First-principles data

* GaP, Sn replacing P, charge +1, spin 1, about C3v symmetry, nucleus: P with 4 Ga at 2.35 to 2.36 Å, 7.72 Å from the atom with the most spin, mean of 6 alike: r2SCAN on HSE06 geometries (remark: the ground state is unsure; the isotropic part lacks core polarization) ³¹P Fermi contact hyperfine constant 9.64 MHz, axial hyperfine parameter b of phosphorus-31 (with A∥ = a + 2b) 4.86 MHz
* InP, N replacing P next to O replacing P, charge 0, spin 1/2, about Cs symmetry, nucleus: P with 4 In at 2.56 Å, 6.55 Å from the atom with the most spin, mean of 2 alike: r2SCAN on HSE06 geometries (remark: the isotropic part lacks core polarization) ³¹P Fermi contact hyperfine constant 38.8 MHz, axial hyperfine parameter b of phosphorus-31 (with A∥ = a + 2b) 3.96 MHz